When the (100) surface of Pt2AgZn2 (P4/mbm) (7.3 Å film) is calculated with DFT (PBEsol) (remark: doubtful: the k-mesh, or the interpolation on it, may be too coarse), the work function φ is 4.77 eV. We ran OFR2 on lanthanum on the calcium site in CaPtSiGe2 (#107) (10% La) and found that its mean density of states in a window of roughly ±0.4 eV centred on E_F is 0.330 states/eV per atom.